Computed values

formula & symmetry & theory & result \\
\hline
NpNa$_4$Sb$_3$Te$_8$ & R$\bar{3}$m & r2SCAN+rVV10 & average Bader volume per Na atom 10.2 Å³; average Bader volume per Np atom 23.6 Å³; average Bader volume per Sb atom 25.2 Å³; average Bader volume per Te atom 45.6 Å³ \\
SnBa$_2$SbSe$_5$ & Cmc2$_1$ & r2SCAN+rVV10 & average Bader volume per Ba atom 27.5 Å³; average Bader volume per Sn atom 21.9 Å³; average Bader volume per Sb atom 24.6 Å³; average Bader volume per Se atom 34.4 Å³ \\